DD-PBE0 run on H_i in a-In-Ga-O (In:Ga = 3:1), 180-atom model no. 7, EF = E_CBM, chemical potential from ½H2 (remark: a learned potential made the glass; not checked against measurements) finished: lowest defect formation energy over all sites, charge state +1 = -0.97 eV, formation energy E_f at the most favorable site for charge -1, with the -1 state restricted to the hydride = 0.71 eV
r2SCAN-D4//ωB97X-D3(BJ) run on the gas-phase dissociative electron attachment e⁻ + SiI(OMe)2 → SiI(OMe)⁻ + OCH3 (remark: not checked against measurements) finished: thermodynamic threshold energy at 0 K = 2.02 eV
RPBE ΔSCF on r2SCAN+rVV10 geometries run on Mo(110) slab with a p(2×1) array of O adatoms in threefold-coordinated hollows (½ monolayer), surface O atom (bonded to 3 Mo, and to Ru of the adsorbate; 0.1 Å above the adsorbate-free surface's top heavy atom; one of 2 alike) beside intact adsorbed (benzene)(1,3-cyclohexadiene)ruthenium, at a coverage of 0.89/nm² (remark: its lab check passed, but had no case like this; partly dissociated, with a bond stretched by over 18%; at best metastable, as a reacted form is lower) finished: O 1s binding energy (referenced to the Fermi level, calibrated to one measured line) = 530.51 eV
r2SCAN+rVV10//rev-vdW-DF2 run on the reaction Cu(dmap)2* → Cu(CH3N(CH3)CH2CH(CH2)O)(dmap)* + H* on Al-terminated θ-CuAl2(001) precovered with 1.1 dmap per nm², 1.83 nm² cell, dmap: 1-dimethylamino-2-propoxide (remark: the same calculation in rev-vdW-DF2 missed its lab check on clean surfaces' barriers; the surface itself rearranges) finished: transition-state energy relative to the adsorbed reactant = 1.86 eV, energy of the activated complex relative to the reactant in the gas phase = -2.42 eV
ωB97X-D3(BJ) run on gaseous AlMe(OMe)⁻, singlet, anion of: methoxo(methyl)aluminium finished: ZPE correction = 2.049 eV
r²SCAN run on amorphous In-Zn oxide (In:Zn = 2:1), O atom (bonded to 3 In; 2.75 Å from the defect) at interstitial H (charge +1; as a hydroxyl; nearest metals Zn at 2.3 Å, In at 2.6 Å, In at 2.7 Å, In at 2.8 Å and In at 2.8 Å) (remark: such values missed their lab check; a learned potential made the glass) finished: C_Q(¹⁷O) = 3.39 MHz, asymmetry ηQ of the quadrupole coupling tensor = 0.57
r2SCAN+rVV10 run on short-circuited MIM structure (insulator: wurtzite GaN(0001), electrodes: RuAl(110)), 8 cation planes in the film, lattice mismatch taken up by straining the CsCl-type RuAl, sharp-interface monodomain model (remark: this method missed its lab check; the electrode is strained by up to 7.6%; includes any change in the interface's bonding) finished: ΔφBn on switching P from pointing toward the electrode to pointing away from it = -0.40 eV, change in electron barrier height on polarisation reversal (away from the electrode minus towards it, rescaled to a thick film) = -0.40 eV, effective electrode screening length (λ_eff) = -0.013 Å
HSE06 run on c-boron nitride, O_i, charge state -2 finished: O-B bond length (4 nearest B atoms) = 1.47 Å, stretching force constant between oxygen and each of its 4 nearest boron atoms = 7.7 eV/Å², O-N bond length (6 nearest N atoms) = 1.99 Å, stretching force constant between oxygen and each of its 6 nearest nitrogen atoms = 21.5 eV/Å²
r²SCAN run on titanium disilicide (space group Cmcm), interstitial F (F_i) diffusion, at the energy maximum along the (010) in-plane migration path, 2 Si and 1 Ti around F finished: ħω of F (softer of two modes perpendicular to the path, fixed host) = 30 meV, upper local-mode energy ħω_⊥ of fluorine transverse to the path (frozen host) = 74 meV
rev-vdW-DF2 run on AlMe2Cl on clean ZrN(100), molecular adsorption, coverage 0.73 nm⁻² finished: shortest Al-N bond length between adsorbate and surface = 1.92 Å
RPBE//rev-vdW-DF2 run on surface decomposition of RuO(OH)* to RuO2* + H* on the Al termination of RuAl(100) (remark: this method puts whole depositions too far uphill) finished: ΔrE for separately adsorbed species = 0.03 eV
HSE06 ΔSCF on r2SCAN geometries run on corundum (aluminum oxide), (Cl_O + N_O) complex, charge +2, atom: Al with 3 O at 1.73 to 1.77 Å, 1 N at 2.11 Å and 1 Cl at 2.14 Å, 2.1 Å from the defect (remark: such values missed their lab check, which had only other elements) finished: Al 2p core-electron binding energy shift (ΔCEBE) relative to the pristine lattice = 1.10 eV
rev-vdW-DF2 run on Co(iPr-dad)2 adsorbed on Si-terminated CoSi2(111), iPr-dad: 1,4-diisopropyl-1,4-diazabutadiene finished: r_max(C–C), adsorbate-internal bonds = 1.53 Å, r_max(Co–N), adsorbate-internal bonds = 1.90 Å, r_max(C–N), adsorbate-internal bonds = 1.48 Å
PW6B95-D3(BJ)//ωB97X-D3(BJ) run on gas-phase oxidative addition WCp2 + HCl → WHCp2Cl (remark: the same calculation in ωB97M-V missed its lab check on activation energies; strong spin-orbit coupling is left out) finished: ΔH‡ (298 K, triplet path, vs. separated reactants) = -21.0 kJ mol⁻¹
LDA run on rutile TiO2 with 1 Al for Ti and 1 interstitial Li in 8 formula units, lowest arrangement found, stress-free, space group P1, the ideal rutile cell's axes a ≤ b (remark: the same calculation in PBEsol on the r2SCAN+rVV10 structure missed its lab check) finished: ε∞ along a = 6.41, ε∞ along b = 6.55, electronic (ion-clamped) permittivity along c = 7.61
HSE06 on r2SCAN geometries run on melt-quenched amorphous InGaZnO4 (quench rate 270 K/ps), O atom (bonded to 1 In and 2 Ga; 3.06 Å from the defect) at an O vacancy holding one H (charge +1; as H on metal; the missing O was bonded to 1 In and 2 Ga; nearest metals Ga at 1.8 Å, Ga at 2.0 Å, In at 2.5 Å, In at 3.2 Å and Zn at 3.2 Å) (remark: such values missed their lab check; a learned potential made the glass; includes a lasting rearrangement of the glass) finished: C_Q(¹⁷O) = 5.76 MHz